Calculations on RuF₅ + HI + H₂ thermal ALD of Ru on an Ru(0001) substrate, reactants dosed in the order listed (doses: 10 Pa for 2 s then 100 Pa for 10 s then 100 Pa for 10 s, with 5 s purges) with a mean-field microkinetic model on optB88-vdW//rev-vdW-DF2 (worse than guessing on published processes) (remark: this model missed its lab check; the window has gaps) yield a lowest temperature of the ALD window (scanned from 50 to 400 °C) of 75 °C and a highest temperature of the ALD window (scanned from 50 to 400 °C) of 400 °C. Calculations on thermal ALD of Rh on Rh(111) from Rh(acac)(CO)2, then O2, then H2 (doses: 10 Pa for 2 s then 100 Pa for 10 s then 100 Pa for 10 s, with 5 s purges, acac: acetylacetonate) with a mean-field microkinetic model on RPBE//rev-vdW-DF2 (worse than guessing on published processes) (remark: this model missed its lab check; the model has no sink for the precursor's carbon, so any that stays limits growth) yield a lowest temperature of the ALD window (scanned from 50 to 400 °C) of 225 °C.